Formula  Space group  Case  Functional  Result  measured
ScRhCu2  I4/mmm  (100) surface, 7.3 Å film  LDA  γ_surf 2.4 J/m2  -
Bi3SbS2Te4  Pm, #6  -  r²SCAN+D3(BJ)  calculated largest energy gap near the Fermi level 0.551 eV; calculated E_LUMO − E_HOMO 0.551 eV  -
HgZn3Se4  P3m1, #156  Hg-site Li, 1-in-4 replacement  PBEsol  substitutional energy -1.3 eV  -
Mg2Ge  P-62m, #189  (10-10) face, thickness t = 18.5 Å  HSE06  calculated band gap Eg 0.0 eV  bulk Mg2Ge (CaF2 type, Fm-3m): band gap 0.57 eV (indirect, optical)